Calculated properties

| Compound | System | Method | Remark | Result |
|---|---|---|---|---|
| 0.5 ML O(3-fold hollow)/Mo(110)-(2×1) | O atom (bonded to C, and to Mo of the surface) of intact adsorbed tricarbonyl(1,3-cyclohexadiene)ruthenium, coverage 0.89 per nm² | PBEsol ΔSCF on r2SCAN+rVV10 geometries | its lab check passed, but had no case like this; at best metastable, as a reacted form is lower | O 1s core-level binding energy relative to E_F (calibrated against one experimental peak) 531.41 eV |
| thermal atomic layer deposition of ruthenium on Ru(0001) from Ru(C6H6)(1,3-cyclohexadiene) followed by O2 and then CH3OH | doses: 10 Pa for 2 s then 100 Pa for 10 s then 100 Pa for 10 s, with 5 s purges, chd: 1,3-cyclohexadiene | a mean-field microkinetic model on r2SCAN+rVV10//rev-vdW-DF2 (worse than guessing on published processes) | this model missed its lab check; the model has no sink for the precursor's carbon, so any that stays limits growth; no growth of Ru, with solid RuO2 favoured; that may be false, as this functional puts deposition too far uphill | net Ru gain per ALD cycle at a substrate temperature of 100 °C 0.00 atoms/nm² |
| interstitial H in non-crystalline In-Ga oxide of metal ratio In:Ga = 3:1 | 180-atom sample no. 1 | HISS + transition-state theory with r2SCAN prefactors | a learned potential made the glass; the activation energy is too high, to judge by measurements; the highest saddle's energy is only estimated | defect diffusivity at 100 °C in charge state +1, as log10(D in cm²/s) -18.9; defect diffusivity at 200 °C in charge state +1, as log10(D in cm²/s) -15.1; defect diffusivity at 300 °C in charge state +1, as log10(D in cm²/s) -12.6; defect diffusivity at 400 °C in charge state +1, as log10(D in cm²/s) -10.9 |
| clean NiSi(010) (Pnma setting, b the shortest axis) | C atom (in C2H5Zn; bonded to 3 H and C) of reacted ZnEt2 (split into C2H5Zn (on Ni and Si) and C2H5 (on Si)), coverage 0.44 per nm² | RPBE ΔSCF on r2SCAN+rVV10 geometries | its lab check passed, but had no case like this; the thin slab distorts; the surface is metastable, as it has a lower form; other products may be lower | C 1s core-level binding energy relative to E_F (calibrated against one experimental peak) 284.27 eV |